a-In–Ga–Zn–O with cation ratio In:Ga:Zn = 1:4:1, Ga atom (bonded to 5 O; to 4 O without the defect; 2.66 Å from the defect) at interstitial H (charge -1; as a hydroxyl; nearest metals Ga at 2.5 Å, Ga at 2.7 Å, In at 2.7 Å, In at 2.7 Å and Zn at 2.8 Å) | r2SCAN (remark: such values missed their lab check; a learned potential made the glass; metals trap two of the electrons, and in HSE06 such forms are almost never as stable as charge +1; includes a lasting rearrangement of the glass; the sign means little, as η is near 1) | C_Q (e²qQ/h) of ⁷¹Ga -15.2 MHz | electric field gradient asymmetry parameter 0.92
amorphous In-Ga-O with In:Ga = 2:1, Ga atom (bonded to 4 O; 2.47 Å from the defect) at an O vacancy (charge +2; the missing O was bonded to 3 In and 1 Ga; nearest metals In at 2.4 Å, Ga at 2.5 Å, In at 2.5 Å, In at 2.6 Å and Ga at 3.3 Å) | HSE06 on r²SCAN geometries (remark: such values missed their lab check; a learned potential made the glass; includes a lasting rearrangement of the glass; the sign means little, as η is near 1) | C_Q (e²qQ/h) of ⁷¹Ga 15.3 MHz
a-In–Ga–Zn–O with cation ratio In:Ga:Zn = 1:3:2, Ga atom (bonded to 4 O; 3.48 Å from the defect) at interstitial H (charge -1; as H on metal; nearest metals In at 1.8 Å, In at 2.3 Å, Ga at 2.4 Å, Ga at 2.7 Å and Ga at 3.1 Å) | LAK on r²SCAN geometries (remark: such values missed their lab check; a learned potential made the glass; usually not the lowest form at this charge; includes a lasting rearrangement of the glass) | C_Q (e²qQ/h) of ⁷¹Ga -12.4 MHz
amorphous In-Ga-O with In:Ga = 1:2, Ga atom (bonded to 4 O at 1.85 to 1.90 Å), defect-free, quenched sample 5 | HSE06 on r²SCAN geometries (remark: such values missed their lab check; a learned potential made the glass) | C_Q (e²qQ/h) of ⁷¹Ga 16.8 MHz
amorphous InGaZnO₄ with a low mass density of 5.24 g cm⁻³, Ga atom (with a share of the trapped electrons; neighbours O at 1.86, 1.88 and 1.89 Å; nearest metal Zn at 2.59 Å; 1.56 Å from the defect) at an O vacancy with one H 2.4 Å away (charge -1; as H on metal; the missing O was bonded to 1 Ga and 2 Zn; the metals nearest to the vacant site are Zn at 1.5 Å, Ga at 1.6 Å, Zn at 1.6 Å, Zn at 3.5 Å and Ga at 3.6 Å) | LAK on r²SCAN geometries (remark: such values missed their lab check; a learned potential made the glass; metals trap two of the electrons, and in HSE06 such forms are almost never as stable as charge +1) | C_Q (e²qQ/h) of ⁷¹Ga -9.7 MHz | electric field gradient asymmetry parameter 0.77
amorphous Ga-Zn-O with Ga:Zn = 5:1, Ga atom (bonded to 4 O; 2.81 Å from the defect) at interstitial H (charge +1; as a hydroxyl; nearest metals Ga at 2.5 Å, Ga at 2.5 Å, Ga at 2.8 Å, Zn at 3.1 Å and Zn at 3.3 Å) | HSE06 on r²SCAN geometries (remark: such values missed their lab check; a learned potential made the glass) | C_Q (e²qQ/h) of ⁷¹Ga -7.6 MHz
amorphous Ga-Zn-O with Ga:Zn = 1:2, Ga atom (bonded to 4 O; 2.49 Å from the defect) at an O vacancy (charge +2; the missing O was bonded to 2 Ga and 2 Zn; nearest metals Zn at 2.1 Å, Ga at 2.2 Å, Ga at 2.5 Å, Zn at 2.6 Å and Zn at 3.1 Å) | HSE06 on r²SCAN geometries (remark: such values missed their lab check; a learned potential made the glass; includes a lasting rearrangement of the glass) | C_Q (e²qQ/h) of ⁷¹Ga 36.6 MHz
Ga₂O₃ in the amorphous phase, Ga atom (bonded to 4 O; 2.70 Å from the defect) at interstitial H (charge -1; as a hydroxyl; nearest metals Ga at 2.5 Å, Ga at 2.5 Å, Ga at 2.7 Å, Ga at 3.2 Å and Ga at 3.2 Å) | r2SCAN (remark: such values missed their lab check; a learned potential made the glass; metals trap two of the electrons) | C_Q (e²qQ/h) of ⁷¹Ga 18.9 MHz | electric field gradient asymmetry parameter 0.48
amorphous In-Ga-O with In:Ga = 1:5, Ga atom (bonded to 5 O; 3.40 Å from the defect) at interstitial H (charge -1; as a hydroxyl; nearest metals Ga at 2.3 Å, Ga at 2.8 Å, Ga at 2.8 Å, Ga at 2.8 Å and Ga at 3.2 Å) | HSE06 on r²SCAN geometries (remark: such values missed their lab check; a learned potential made the glass; the structure isn't a minimum in HSE06; metals trap two of the electrons, and in HSE06 such forms are almost never as stable as charge +1) | C_Q (e²qQ/h) of ⁷¹Ga 15.9 MHz
amorphous In-Ga-O with In:Ga = 1:1, Ga atom (bonded to 6 O; 3.62 Å from the defect) at interstitial H (charge -1; as H on metal; nearest metals In at 1.8 Å, In at 2.1 Å, Ga at 2.7 Å, In at 3.2 Å and Ga at 3.4 Å) | LAK on r²SCAN geometries (remark: such values missed their lab check; a learned potential made the glass; usually not the lowest form at this charge; includes a lasting rearrangement of the glass) | C_Q (e²qQ/h) of ⁷¹Ga -13.2 MHz
amorphous Ga-Zn-O with Ga:Zn = 1:5, Ga atom (bonded to 4 O; 3.57 Å from the defect) at an O vacancy holding one H (charge +1; as H on metal; the missing O was bonded to 1 Ga and 3 Zn; nearest metals Ga at 1.8 Å, Zn at 2.1 Å, Zn at 2.6 Å, Zn at 2.8 Å and Ga at 3.2 Å) | r2SCAN (remark: such values missed their lab check; a learned potential made the glass; the sign means little, as η is near 1) | C_Q (e²qQ/h) of ⁷¹Ga 12.6 MHz | electric field gradient asymmetry parameter 0.98
amorphous Ga-Zn-O with Ga:Zn = 1:1, Ga atom (bonded to 4 O; 3.68 Å from the defect) at interstitial H (charge -1; as H on metal; nearest metals Zn at 1.7 Å, Zn at 1.7 Å, Ga at 2.6 Å, Ga at 3.0 Å and Zn at 3.4 Å) | r2SCAN (remark: such values missed their lab check; a learned potential made the glass; the structure isn't a minimum in HSE06; usually not the lowest form at this charge) | C_Q (e²qQ/h) of ⁷¹Ga -11.2 MHz | electric field gradient asymmetry parameter 0.32